Computed values

amorphous InGaZnO4 of low density (5.53 g/cm³), O atom (bonded to 1 In and 2 Ga; 3.89 Å from the defect) at an O vacancy holding one H (charge -1; as H on metal; the missing O was bonded to 1 In, 1 Ga and 2 Zn; nearest metals Ga at 1.9 Å, Zn at 2.0 Å, In at 2.2 Å, Zn at 2.7 Å and Ga at 3.5 Å)
functional: DFT (r2SCAN)
remark: not checked against measurements; a learned potential made the glass; it may ionize in a larger cell; metals trap two of the electrons, and in HSE06 such forms are almost never as stable as charge +1; without the cell's charged background, about 0.2 eV higher per unit of positive charge; with the core hole its sign may differ
ΔEB(O 1s, initial state) with respect to the pristine-film O average: 0.38 eV
O 1s binding energy shift in the initial-state approximation, relative to the same atom without the defect: 0.07 eV